r2SCAN predicts that amorphous zirconium-titanium-boron (77 at.% Zr, 16 at.% Ti and 7 at.% B) (remark: a learned potential made the glass; some cells are partly ordered; this method failed its lab check) has a total thermal conductivity at 300 K of 5.27 W/m-K, an electronic thermal conductivity at 300 K of 4.69 W/m-K and a lattice thermal conductivity at 300 K of 0.59 W/m-K.